(01-11)-oriented Sr2(CN2)F2 surface (P-3m1, trigonal) / r²SCAN+rVV10 / surface energy per unit area 0.5 J/m^2
Cu3SiO4 (P4/n, tetragonal) / r²SCAN+U / bulk modulus B 140 GPa
SrLa2Al2O7 (Cmmm, orthorhombic) / r²SCAN+rVV10 / mass per unit volume 6.21 g/cm3 / energy relative to competing phases 2 meV per atom / cohesive energy E_c 6.74 eV/atom
LiZnBO3 (Cc) / r2SCAN / bulk modulus B 90 GPa
WMo (Fd-3m) / r2SCAN / total magnetic moment per atom 0.0 μB per atom
Y7ScO12 (C2/c, monoclinic) / r2SCAN / E_f -3.9 eV/atom
TaCo2B (Pnma, orthorhombic) / r2SCAN / bulk modulus B 279 GPa
Cu2ZnSiSe3S (Cm, monoclinic) / HSE06 / theoretical smallest direct band-gap energy E_g,dir 1.79 eV / theoretical band gap in the presence of spin-orbit coupling 1.76 eV
Ti2InC MAX phase / the RPA on the bulk modulus (on r²SCAN's orbitals) / bulk modulus in the random-phase approximation 134 GPa; vs observed: bulk modulus 148 GPa (MAX phase)
CoIr5 (Cmmm, orthorhombic) / r2SCAN / G-modulus 205 GPa / E 511 GPa
Zr2S3 (P21/m) / r2SCAN / total magnetic moment per atom 0.0 μB per atom
Ag2AlBS4 (I-4, tetragonal) / r2SCAN / mass per unit volume 4.25 g/cm3 / energy relative to competing phases 28 meV per atom / cohesive energy E_c 4.03 eV/atom
(210)-oriented Y3Si surface (Pnma, orthorhombic) / r2SCAN / surface energy per unit area 1.3 J/m^2
RaBiO2I (Cmcm, orthorhombic) / r²SCAN+rVV10 / G-modulus 18 GPa / E 47 GPa
FeNi8 (I4/mmm, tetragonal) / r2SCAN / mass per unit volume 9.13 g/cm3 / energy relative to competing phases -3 meV per atom / cohesive energy E_c 4.71 eV/atom / total density of states (TDOS) at E_F 0.64 per eV per atom
(210)-oriented AuAl surface (Pnma, orthorhombic) / r2SCAN / work function 4.6 eV